DFT results

r2SCANh predicts that HgV2O6 (space group C2/m, no. 12) has a theoretical band gap of 3.7 eV.